Crystal & Case & Functional & Remark & Activation barrier relative to the adsorbed reactant [eV] \\
\hline
reaction MoO(acac)2(OH)* → MoO2(acac)2* + H* on Mo(111) & acac: acetylacetonate & optB88-vdW//rev-vdW-DF2 & the same calculation in rev-vdW-DF2 missed its lab check; close to its periodic image, so may depend on the cell's size; the barrier may be far too high, as the path may not begin at the reactant's lowest pose & 1.72 \\